r²SCAN predicts that substitutional Cr on the Si site at the 90° Shockley partial dislocation in silicon in Fd-3m (Burgers vector 1/6⟨112⟩, line along ⟨110⟩, glide plane (111), core structure: glide set, with the double-period reconstruction, one defect per 15.4 Å of line) has a nearest-neighbor distance of Cr at the dislocation core, charge state -1 of 2.29 Å, a Loewdin partial charge of the chromium atom at the dislocation core, for overall defect charge -1 of 0.69 e, a Hirshfeld-projected atomic moment of chromium at the dislocation core for defect charge -1 of 2.92 μB, a lowest-energy site to core center distance (q = -1) of 0.1 Å and a percentage excess in Voronoi volume, in the pristine core, at its preferred site in charge state -1 of 2.3 %.